First-principles data

Q: What does HSE06 on r2SCAN geometries give for an O atom (bonded to 2 In and 1 Ga; 3.10 Å from the defect) at an O vacancy (charge 0; the missing O was bonded to 1 In, 1 Ga and 1 Zn; nearest metals Zn at 1.3 Å, Ga at 2.0 Å, In at 2.4 Å, Ga at 3.2 Å and Ga at 3.5 Å) in a-InGaZnO4 model prepared by cooling at 270 K/ps (remark: such values missed their lab check; a learned potential made the glass)?
A: The ¹⁷O QCC (C_Q) is 4.81 MHz.

Task: estimate the LAK on r2SCAN geometries result for an O atom (bonded to 1 In and 2 Ga; 3.33 Å from the defect) at an O vacancy (charge +2; the missing O was bonded to 2 In and 1 Zn; nearest metals In at 2.5 Å, In at 2.5 Å, Zn at 2.6 Å, Ga at 2.7 Å and Ga at 3.4 Å) in amorphous mixed oxide of indium, gallium and zinc in the atomic proportions 2:1:1 (remark: such values missed their lab check; a learned potential made the glass).
Answer: ¹⁷O QCC (C_Q) 5.40 MHz